Computed values

| compound | symmetry | case | theory | result |
|---|---|---|---|---|
| Sc₄MgIr₂Ga | R3̄m | - | r²SCAN | nearest neighbours (Sc–Ga) 2.82 Å; nearest neighbours (Sc–Ir) 2.82 Å; nearest neighbours (Sc–Mg) 2.87 Å |
| Ca₂Ag₃Sn | Fmmm | - | r²SCAN | resistivity times mean free path along worst axis 30.6 ×10⁻¹⁶ Ω m² |
| C13H9IN2O6 | P-1 | - | r2SCAN+rVV10 | energy above hull 330 meV/atom; cohesive energy 5.10 eV/atom; density 2.12 g/cm³; formation energy with spin-orbit coupling -0.278 eV/atom |
| KGdSiSe₄ | P2₁ | Gd-155 Moessbauer spectrometry | r2SCAN+rVV10 | isomer shift against a source in SmPd3 (Gd) 0.57 mm/s; quadrupole coupling (Gd) -3.13 mm/s; field gradient Vzz (Gd) -7.10 ×10²¹ V/m²; field gradient's asymmetry (Gd) 0.73 |
| Na₂SnSiS₄ | Pmn2₁ | - | r2SCAN+rVV10 | mean electron mass 0.53 electron masses |
| URu2Zn | P4/mmm | - | r²SCAN | permittivity at 633 nm (ε1) 5.3; permittivity at 633 nm (ε2) 35 |
| Mn₂Pd₂Pt | Immm | - | r²SCAN | resistivity times mean free path along worst axis 23.5 ×10⁻¹⁶ Ω m² |
| AgCuNpCl₆ | P3̄1c | - | r2SCAN+U+rVV10 | mean Bader charge (Ag) 0.68 e; mean Bader charge (Cu) 0.70 e; mean Bader charge (Np) 2.30 e; mean Bader charge (Cl) -0.61 e |
| Pd₈Se | P6̄2m | - | r²SCAN | density 11.2 g/cm³ |
| Rb₃PrTb₂Se₆ | C2/m | - | r2SCAN+rVV10 | energy of formation -2.03 eV per atom |
| Y₃Nb₂Al₉ | Immm | - | r²SCAN | mean Bader charge (Y) 1.54 e; mean Bader charge (Nb) -0.25 e; mean Bader charge (Al) -0.46 e |
| Al₅Sb₃Te₃ | Pmm2 | - | r2SCAN+rVV10 | shear modulus 23.2 GPa; Young's modulus 58.6 GPa; Poisson ratio 0.26; density 4.36 g/cm³; hydrostatic bulk modulus 41.3 GPa; universal anisotropy index 0.94 |